Calculated properties

Crystal; Symmetry; Method; Remark; Highest optical phonon frequency at Γ [cm-1]
NbTaN₂; P-6m2; PET-OMat-S (machine-learned potential); without LO-TO splitting; 635
LiAsSe₂; C2/m; DFT-PBEsol; without LO-TO splitting; 263
MnCoPd2; Pmmm; DFT-PBE; without LO-TO splitting; 219
CdHfAs2O8; I-4m2; DFT-PBEsol; without LO-TO splitting; 874